First-principles data

Calculations on As substituting for Si at the Σ13 (510)[001] symmetric tilt grain boundary in diamond-cubic Si (substituting on the most open Si site, charge 0, one solute atom per 1.51 nm²) with r2SCAN (remark: not checked against measurements; a carrier is delocalized, so it depends on the cell's size) yield a segregation energy from a substitutional site in bulk Si (negative if bound) of -0.02 eV.